Simulation summary

compound	case	method	remark	E<sub>slab</sub>+ads − E<sub>slab</sub> − E<sub>ads</sub>,free [eV]
SO<sub>2</sub> on an initially clean (100) surface of TiN	undissociated, 0.86 molecules/nm²	rev-vdW-DF2	the same calculation in r2SCAN+rVV10 missed its lab check	-2.51
CO adsorption on OH- and H-covered Si(100)-2×1, one OH and one H per dimer, all OH on the same side of the row	undissociated, 0.85 molecules/nm²	RPA@PBEsol//r2SCAN+rVV10	not checked against measurements; at best metastable, as a reacted form is lower in r2SCAN+rVV10	-0.13